Calculated properties

Formula  Space group  System  Theory  Remark  Result
FeHfPd6  P4/mmm, #123  -  GGA-PBEsol  not the ground state  ΔHf -0.48 eV/atom
COS  R3m, #160  -  rev-vdW-DF2  -  wavenumber of the lowest-lying optical phonon at the Brillouin zone centre (negative if imaginary) 101.4 1/cm
NbSn2S6  R-3  -  rVV10  -  mean density of states in a window of roughly ±0.2 eV centred on EF 0.308 states/eV per atom; G_VRH 19.91 GPa; Young's modulus (Voigt–Reuss–Hill average) 50.64 GPa; stiffness matrix element C11 111.6 GPa; stiffness matrix element C12 34.56 GPa; stiffness matrix element C13 17.69 GPa
ordered AlTa0.75Nb0.25O4  C2, #5  -  r²SCAN  -  hole effective mass (harmonic mean over directions) 1.861 m_e
cubic spinel CuO4Rh2  -  -  SCAN  -  net spin moment 0.15 μ_B/atom
Ga2N3Ti5  R-3m, #166  -  r²SCAN  -  calculated VBM–CBM gap 0.00 eV
Sb3GaN4  P3m1  -  MACE-MPA-0 (machine-learned potential)  doubtful: it relaxed to a cell whose proportions differ from the given one's by over 8%  average volume per atom 20.9 Å3/atom
BaIrO2  Cmcm, #63  (010)-plane biaxial strain: +1%  r²SCAN  -  average volume per atom 17.5 Å3/atom